Calculated properties

- SiF4 adsorbed on α-quartz SiO2(0001) with 9.7 geminal silanols per nm², coverage 0.70 per nm², intact: r²SCAN+rVV10 (remark: this method missed its lab check) adsorption energy (negative if bound) -0.33 eV